Simulation summary

crystal, space group, theory, energy relative to the P2/m structure [meV/atom]
CoCu, #221, SevenNet-l3i5 (machine-learned potential), 139.2